Task: estimate the r2SCAN meta-GGA result for Cs3ScF6 (R-3c).
Answer: net magnetic moment μ 0.00 μB per atom

Task: estimate the r2SCAN meta-GGA result for BeO (Cmc21).
Answer: net magnetic moment μ 0.00 μB per atom

Q: What does DFT (PBE) give for Cs2SrCaBi2 (P-4m2)?
A: The net magnetic moment μ is 0.00 μB per atom.

Q: What does r2SCAN meta-GGA give for RbLuV2O7 (R3)?
A: The net magnetic moment μ is 0.00 μB per atom.

Task: estimate the r2SCAN meta-GGA result for UIr2As2 (P4/nmm).
Answer: net magnetic moment μ 0.00 μB per atom

Q: What does r2SCAN+rVV10 give for RuOF3 (Cmcm)?
A: The net magnetic moment μ is 0.00 μB per atom.

Q: What does r2SCAN+rVV10 give for TiNbTe2Se2 (P2/m)?
A: The net magnetic moment μ is 0.00 μB per atom.

Task: estimate the r2SCAN+rVV10 result for CsMn2AsPo (P4/mmm).
Answer: net magnetic moment μ 0.00 μB per atom

Task: estimate the r2SCAN meta-GGA result for Y7Pt3 (P63mc).
Answer: net magnetic moment μ 0.25 μB per atom

Task: estimate the r2SCAN meta-GGA result for PtBe2 (P4/nmm).
Answer: net magnetic moment μ 0.00 μB per atom

Q: What does r2SCAN meta-GGA give for Re2Al (I4/mmm)?
A: The net magnetic moment μ is 0.00 μB per atom.

Q: What does r2SCAN+U give for PdSO4 (C2/c)?
A: The net magnetic moment μ is 0.00 μB per atom.

Q: What does r2SCAN meta-GGA give for MgMnNi3Cu (R3m)?
A: The net magnetic moment μ is 0.88 μB per atom.

Task: estimate the DFT (PBE) result for CsNbF6 (R-3m).
Answer: net magnetic moment μ 0.00 μB per atom

Task: estimate the r2SCAN meta-GGA result for YPt4Al (P63mc).
Answer: net magnetic moment μ 0.00 μB per atom

Task: estimate the r2SCAN meta-GGA result for Pr3ScBi5 (P63/mcm) (remark: 4f moments left out).
Answer: net magnetic moment μ 0.00 μB per atom

Q: What does r2SCAN+rVV10 give for ZrMn5Zn3Sn (Cm)?
A: The net magnetic moment μ is 0.00 μB per atom.

Q: What does r2SCAN+rVV10 give for Cs2KNiO4 (P21/m)?
A: The net magnetic moment μ is 0.00 μB per atom.

Task: estimate the r2SCAN meta-GGA result for Re7CoN2 (C2/m) (remark: the magnetic order is undecided).
Answer: net magnetic moment μ 0.00 μB per atom

Task: estimate the r2SCAN+D4 result for La4CNTeCl3 (R3m).
Answer: net magnetic moment μ 0.00 μB per atom

Q: What does DFT (PBE) give for rock-salt LaP (Fm-3m)?
A: The net magnetic moment μ is 0.00 μB per atom.

Q: What does r2SCAN meta-GGA give for hexagonal Na3Bi (P63/mmc)?
A: The net magnetic moment μ is 0.00 μB per atom.

Q: What does r2SCAN+rVV10 give for CsCuCdS2 (Cmme)?
A: The net magnetic moment μ is 0.00 μB per atom.

Task: estimate the DFT (PBE) result for ordered Ga0.5Al0.5N (P3m1).
Answer: net magnetic moment μ 0.00 μB per atom